{"formula": "Bi2Ni2O7", "sg": "#227", "xc": "r2SCAN", "shear modulus μ [GPa]": 60, "Young's modulus E [GPa]": 162}
{"formula": "Tc5Ge3", "sg": "#140", "xc": "r2SCAN", "shear modulus μ [GPa]": 77, "Young's modulus E [GPa]": 211}
{"formula": "GdCu2O4", "sg": "#15", "xc": "r²SCAN+U", "shear modulus μ [GPa]": 67, "Young's modulus E [GPa]": 178}
{"formula": "Na2Ca(O2)2", "sg": "#122", "xc": "r2SCAN", "shear modulus μ [GPa]": 31, "Young's modulus E [GPa]": 80}
{"formula": "CuAlF4", "sg": "P21/c", "xc": "r2SCAN", "shear modulus μ [GPa]": 23, "Young's modulus E [GPa]": 55}
{"formula": "Ti3Au2C2", "sg": "#166", "xc": "r2SCAN", "shear modulus μ [GPa]": 77, "Young's modulus E [GPa]": 200}
{"formula": "ZrRh", "sg": "#63", "xc": "r2SCAN", "shear modulus μ [GPa]": 31.8, "Young's modulus E [GPa]": 89.7}
{"formula": "Hg2Cd3O4(OH)Cl", "sg": "#12", "xc": "r²SCAN+rVV10", "shear modulus μ [GPa]": 15, "Young's modulus E [GPa]": 41}
{"formula": "Ni13Ir2O16", "sg": "#166", "xc": "r²SCAN+U", "shear modulus μ [GPa]": 86, "Young's modulus E [GPa]": 226}
{"formula": "NaMgAl3TiSi2O12", "sg": "#5", "xc": "r2SCAN", "shear modulus μ [GPa]": 41, "Young's modulus E [GPa]": 103}
{"formula": "Ni3CoO6", "sg": "#146", "xc": "r2SCAN", "shear modulus μ [GPa]": 97, "Young's modulus E [GPa]": 257}
{"formula": "Sr7PbCu16O24", "sg": "#47", "xc": "r²SCAN+U", "shear modulus μ [GPa]": 51, "Young's modulus E [GPa]": 132}
{"formula": "Y6Ni2Sn", "sg": "Immm", "xc": "r2SCAN", "shear modulus μ [GPa]": 26, "Young's modulus E [GPa]": 68}
{"formula": "CsK2Mg3F9", "sg": "#63", "xc": "r²SCAN+rVV10", "shear modulus μ [GPa]": 38, "Young's modulus E [GPa]": 95}
{"formula": "PdSnTe", "sg": "Pbca", "xc": "r2SCAN", "shear modulus μ [GPa]": 37, "Young's modulus E [GPa]": 98}
{"formula": "Zr25Te48", "sg": "#162", "xc": "r2SCAN", "shear modulus μ [GPa]": 22, "Young's modulus E [GPa]": 53}
{"formula": "SbSiTe3", "sg": "#148", "xc": "r²SCAN+rVV10", "shear modulus μ [GPa]": 14, "Young's modulus E [GPa]": 35}
{"formula": "Mn8AlSi15O40", "sg": "#1", "xc": "r²SCAN+U", "shear modulus μ [GPa]": 76, "Young's modulus E [GPa]": 191}
{"formula": "Sr2GaAl", "sg": "#160", "xc": "r2SCAN", "shear modulus μ [GPa]": 16, "Young's modulus E [GPa]": 40}
{"formula": "Li2ZnGaAlS5", "sg": "#4", "xc": "r²SCAN+rVV10", "shear modulus μ [GPa]": 26, "Young's modulus E [GPa]": 68}
{"formula": "Ba2Y2Sc6In4O3", "sg": "#139", "xc": "r2SCAN", "shear modulus μ [GPa]": 36, "Young's modulus E [GPa]": 88}
{"formula": "Fe3CuAl4", "sg": "#123", "xc": "r2SCAN", "shear modulus μ [GPa]": 86, "Young's modulus E [GPa]": 214}
{"formula": "Ti6O7", "sg": "#225", "xc": "r2SCAN", "shear modulus μ [GPa]": 116, "Young's modulus E [GPa]": 300}
{"formula": "Hf3Ni7", "sg": "#2", "xc": "r2SCAN", "shear modulus μ [GPa]": 56, "Young's modulus E [GPa]": 153}
{"formula": "NiHf(BO3)2", "sg": "#34", "xc": "r²SCAN+U", "shear modulus μ [GPa]": 65, "Young's modulus E [GPa]": 169}
{"formula": "MnVO2", "sg": "R-3m", "xc": "r²SCAN+U", "shear modulus μ [GPa]": 73, "Young's modulus E [GPa]": 193}
{"formula": "Ga7TcSi8O28", "sg": "#1", "xc": "r2SCAN", "shear modulus μ [GPa]": 65, "Young's modulus E [GPa]": 166}
{"formula": "AgTiTa6S14", "sg": "#176", "xc": "r2SCAN", "shear modulus μ [GPa]": 25, "Young's modulus E [GPa]": 65}
{"formula": "CoGa5(BO3)6", "sg": "P-3", "xc": "r2SCAN", "shear modulus μ [GPa]": 123, "Young's modulus E [GPa]": 311}
{"formula": "CaMnC", "sg": "#123", "xc": "r2SCAN", "shear modulus μ [GPa]": 56, "Young's modulus E [GPa]": 133}
{"formula": "Ca2Y2CuAu3Si4", "sg": "P-3m1", "xc": "r2SCAN", "shear modulus μ [GPa]": 46, "Young's modulus E [GPa]": 116}
{"formula": "LaAgTa2O7", "sg": "#74", "xc": "r2SCAN", "shear modulus μ [GPa]": 99, "Young's modulus E [GPa]": 250}